Computed values

YTlSSe in P63mc; r2SCAN+SOC (remark: doubtful: it includes the strain energy of another functional's geometry); E_f: -1.6 eV atom⁻¹